* O2* dissociation to 2 O* on Rh(211) + 1.7 hfac/nm², 1.78 nm² cell, hfac: hexafluoroacetylacetonate: rev-vdW-DF2 (remark: not checked against measurements; the layer has a lower arrangement that the search missed; the search may have missed a lower arrangement of the layer) reaction energy (each species adsorbed separately) -2.58 eV
* the reaction Cu(Cp)* → Cu* + (Cp)* on Al/Cu-terminated θ-CuAl2(101): RPBE//rev-vdW-DF2 (remark: this method puts whole depositions too far uphill) reaction energy (each species adsorbed separately) 0.01 eV
* amorphous ZrO2, reaction Zr-O + H2S → Zr-SH + H-O of one molecule with one Zr-O bond, at one 2.04 Å bond picked as typical, with the attacked Zr bonded to 6 O, and the leaving O to 3 Zr at angles of 106° and 142° to the bond: PBE0-D3(BJ) on r²SCAN+rVV10 geometries (remark: the same calculation in r2SCAN+rVV10 missed its lab check on reaction energies; a learned potential made the glass; other bonds change too; the search is unsure in glasses with a metal; the attacked bond doesn't fully break) reaction energy (from the free gas and the empty glass, negative if favourable) 1.28 eV
* reaction Ti(Cp)* + H* → Ti* + CpH* on Si/Ti-terminated Ti5Si3(0001): rev-vdW-DF2 (remark: this method puts whole depositions too far uphill; the program warned about an electronic state) reaction energy (each species adsorbed separately) 1.86 eV
* InGaZnO4 in non-crystalline form, reaction In-O + NH3 → In-NH2 + H-O of one molecule with one In-O bond, lowest identified by screening such bonds: r²SCAN+rVV10 (remark: this method missed its lab check on reaction energies; a learned potential made the glass; the search is unsure in glasses with a metal; the attacked bond doesn't fully break; includes a lasting rearrangement of the glass) reaction energy (from the free gas and the empty glass, negative if favourable) -0.20 eV
* HCOOH(ads) → HCOO(ads) + H(ads) on Ir(211) at a CO precoverage of 9.1 nm⁻², slab cell with a surface area of 1.09 nm²: optB88-vdW//rev-vdW-DF2 (remark: not checked against measurements) reaction energy (each species adsorbed separately) -0.49 eV
* (100)-oriented LiF surface, ligand transfer F* + Ga(NMe2)3 → NMe2* + GaF(NMe2)2, which hands NMe2 to a top Li atom (originally bonded to 5 F), 1.18 nm² slab cell: rev-vdW-DF2//r²SCAN+rVV10 (remark: not checked against measurements; the product has a lower form) reaction energy (from the separated reactants to the separated products) 2.98 eV
* Al(CH3CH(CH2)CH3)2(ad) + RuCl2(CO)3(ad) → Al(CH3CH(CH2)CH3)2Cl(ad) + RuCl(CO)3(ad) on RuAl(110) (Al/Ru-terminated): RPBE//rev-vdW-DF2 (remark: this method puts whole depositions too far uphill) reaction energy (each species adsorbed separately) -0.55 eV
* clean (11-20)-oriented InN surface, reaction SiH4(g) → SiH3* + H* (dissociative adsorption; SiH3 goes to the N atom and H to the In atom) at two bonded surface atoms (bare In and bare N), in-plane supercell area 1.40 nm²: rev-vdW-DF2//r²SCAN+rVV10 (remark: not checked against measurements) reaction energy (from the separated reactants to the product) -1.85 eV
* reaction SiH2SiH2* → 2 SiH2* on Sc/Si-terminated ScSi(010) (axes c < a < b): rev-vdW-DF2 (remark: not checked against measurements) reaction energy (each species adsorbed separately) 0.05 eV
* the reaction tmeda* → CH3N(CH3)CH2CHN(CH3)CH3* + H* on Co/Si-terminated CoSi2(110), tmeda: tetramethylethylenediamine: RPBE//rev-vdW-DF2 (remark: not checked against measurements) reaction energy (each species adsorbed separately) 0.00 eV
* surface reaction SiH2I2(ads) → SiHI2(ads) + H(ads) on CoSi(100) (Co/Si termination, Co precoverage 20.5 nm⁻²), slab cell with a surface area of 1.17 nm²: optB88-vdW//rev-vdW-DF2 (remark: not checked against measurements; an adsorbed state may be short-lived; it may split as it lands) reaction energy (each species adsorbed separately) -1.55 eV
* α-cristobalite SiO2(101) surface with 4.9 single silanol groups/nm², reaction Ga-O-H* + Ti(OMe)4 → Ga-O-Ti(OMe)3* + MeOH (next cycle's ligand exchange; following O-H* + GaMe3 → O-GaMe2* + CH4 and then O-GaMe2* + H2O → O-GaMe(OH)* + CH4 and then O-GaMe(OH)* + H2O → O-Ga(OH)2* + CH4; the grafted Ga is bonded to one O and one OH of the surface), A_cell = 1.63 nm²: HSE06-D3(BJ)//r²SCAN+rVV10 with a ωB97M-V cluster correction (remark: not checked against measurements; the reference surface relaxed to a lower form; the starting fragment isn't quite the equation's) reaction energy (from the separated reactants to the separated products) -0.21 eV, reaction energy (from the separated reactants to the adsorbed products, before desorption) -1.36 eV, desorption energy of the gaseous product 1.14 eV
* SiH3Cl* → SiH2Cl* + H* over Si-terminated tetragonal WSi2(112) in the presence of 4.0 N(CH3)2 per nm², slab cell with a surface area of 1.24 nm²: RPBE//rev-vdW-DF2 (remark: not checked against measurements) reaction energy (each species adsorbed separately) -0.09 eV
* reaction Cu(P(CH3)3)(Cp)* → Cu(Cp)* + P(CH3)3* on Cu(111): RPBE//rev-vdW-DF2 (remark: this method puts whole depositions too far uphill) reaction energy (each species adsorbed separately) -0.58 eV
* Si4O5N2 in non-crystalline form, reaction Si-O + H2 → Si-H + H-O of one molecule with one Si-O bond, lowest identified by screening such bonds: PBE0-D3(BJ) on r²SCAN+rVV10 geometries (remark: the same calculation in r2SCAN+rVV10 missed its lab check on reaction energies; a learned potential made the glass) reaction energy (from the free gas and the empty glass, negative if favourable) -0.34 eV
* reaction SiH3CH3* → SiH2CH3* + H* on Si-terminated MnP-type RhSi(011) (axes b < a < c) precovered with 4.4 CH2CHCH2 per nm², slab cell with a surface area of 1.58 nm²: rev-vdW-DF2 (remark: not checked against measurements) reaction energy (each species adsorbed separately) -0.46 eV
* fluorinated (110) face of rutile-phase SnO2 carrying 9.3 fluorine atoms per square nanometer, ligand transfer F* + Sn(acac)2 → acac* + SnF(acac), which hands acac to a top Sn atom (originally bonded to 5 O and 1 F), 1.29 nm² slab cell: HSE06-D3(BJ)//r²SCAN+rVV10 (remark: not checked against measurements; sensitive to the slab's thickness) reaction energy (from the separated reactants to the separated products) -0.18 eV, reaction energy (from the separated reactants to the adsorbed products, before desorption) -1.32 eV, desorption energy of the gaseous product 1.14 eV
* amorphous SiO2 (OH/Si = 1/6, modeled as Si36O75H6), reaction Si-O + CH3OH → Si-OCH3 + H-O of one molecule with one Si-O bond, for one 1.61 Å Si–O bond selected for low product energy, attacked Si coordinated by 4 O, leaving O by 2 Si, Si–O–Si angle 141°: rev-vdW-DF2 on r²SCAN+rVV10 geometries (remark: the same calculation in r2SCAN+rVV10 missed its lab check on reaction energies; the glass is a bond-switching model) reaction energy (from the free gas and the empty glass, negative if favourable) -0.71 eV
* splitting of CH3OH* into CH3* and OH* on the (0001) face of ruthenium with preadsorbed chlorine at 5.9 × 10¹⁴ cm⁻², slab cell with a surface area of 1.02 nm²: rev-vdW-DF2 (remark: not checked against measurements) reaction energy (each species adsorbed separately) -0.01 eV
* otherwise adsorbate-free InSb(110) surface, reaction H* + H* → H2(g) (recombinative desorption) at two bonded surface atoms (In-H and Sb-H), in-plane supercell area 1.80 nm²: rev-vdW-DF2//r²SCAN+rVV10 (remark: not checked against measurements) reaction energy (to the separated products) -0.43 eV, reaction energy (to the adsorbed products, before desorption) -0.49 eV, desorption energy of the gaseous product 0.06 eV
* fragmentation of acac* into CH3CCHC(CH3)O* and O* on the Al-terminated (10-11) surface of Ni2Al3, acac: acetylacetonate: RPBE//rev-vdW-DF2 (remark: not checked against measurements) reaction energy (each species adsorbed separately) -1.31 eV
* CaMgSi2O6 in non-crystalline form, reaction Ca-O + H2 → Ca-H + H-O of one molecule with one Ca-O bond, one 2.47 Å bond picked as representative, attacked Ca with 5 O and leaving O with 1 Si + 2 Mg + 1 Ca at 92°/97°/117° to the bond: rev-vdW-DF2 on r²SCAN+rVV10 geometries (remark: the same calculation in r2SCAN+rVV10 missed its lab check on reaction energies; a learned potential made the glass; other bonds change too; the search is unsure in glasses with a metal; includes a lasting rearrangement of the glass) reaction energy (from the free gas and the empty glass, negative if favourable) 2.36 eV
* hydrogen-passivated germanium (110) surface outside the reaction site, reaction SiCl3* + H* → SiCl2* + HCl(g) (elimination from an adsorbed fragment; the group's Cl leaves with the other site's H) at two bonded surface atoms (Ge-SiCl3 and Ge-H), in-plane supercell area 1.36 nm²: r²SCAN+rVV10 (remark: not checked against measurements) reaction energy (to the separated products, at the best site found) 2.37 eV
* the reaction SiHCl3* → SiHCl2* + Cl* on Si-terminated NbSi2(10-12) precovered with 7.8 CH3 per nm², 1.53 nm² cell: optB88-vdW//rev-vdW-DF2 (remark: not checked against measurements; the surface itself rearranges; may include a further rebuilding of the surface) reaction energy (each species adsorbed separately) -0.19 eV
* (110) face of GaAs with no preadsorbed species, etch step *AsH2 + *AsH → *As + AsH3(g) (AsH3 forming from AsH2 and a neighbouring AsH; once the site has reacted with 3 HCl), A_cell = 1.35 nm²: r²SCAN+rVV10 (remark: not checked against measurements; the initial surface may have a lower form; the product's form varies between like surfaces) reaction energy (to the separated products) 1.91 eV, reaction energy (to the adsorbed products, before desorption) 1.07 eV
* COH* dissociation into OH* and C* on the Al-terminated NiAl(100) surface: optB88-vdW//rev-vdW-DF2 (remark: not checked against measurements) reaction energy (each species adsorbed separately) -2.65 eV
* BH3(ads) → BH2(ads) + H(ads) on Mo(321) at a N(CH3)2 precoverage of 3.6 nm⁻², slab cell with a surface area of 1.11 nm²: r²SCAN+rVV10//rev-vdW-DF2 (remark: not checked against measurements; the layer rearranges into a higher form than its reference, and a lower one may exist) reaction energy (each species adsorbed separately) -0.68 eV
* bare MgO(100), ligand transfer O* + NbCl5 → O-NbCl4* + Cl*, which hands Cl to a top Mg atom (originally bonded to 5 O), 1.41 nm² cell: r²SCAN+rVV10 (remark: not checked against measurements; the ligand ends on another atom) reaction energy (from the separated reactants to the product) -1.39 eV
* reaction Zr(CH3O)* + H* → Zr* + CH3OH* on Al-terminated D023-ZrAl3(110): RPBE//rev-vdW-DF2 (remark: this method puts whole depositions too far uphill) reaction energy (each species adsorbed separately) 1.86 eV
* Cl-terminated Si(100)-(2×1) (one Cl per dimer atom), etch step (*Si)2(*SiCl)SiCl → the surface without it + SiCl2(g) (SiCl2 leaving, with its neighbour's Cl; doped with As; As in place of a subsurface Si, two bonds from the site), A_cell = 1.18 nm²: HSE06-D3(BJ)//r²SCAN+rVV10 (remark: r2SCAN+rVV10 missed its lab check on desorption; a state is metallic, and so sensitive to the k-mesh; for the first to leave a perfect terrace; for very heavy doping, and the dopant's effect is uncertain by about 0.1 eV; its electronic state is in doubt) reaction energy (to the separated products) 5.12 eV
* reaction Hf(CH3O)(MeCp)2(CH3)(NH3)* → Hf(CH3O)(MeCp)2(CH3)* + NH3* on Hf/N-terminated HfN(100): r²SCAN+rVV10//rev-vdW-DF2 (remark: this method puts whole depositions too far uphill) reaction energy (each species adsorbed separately) -0.07 eV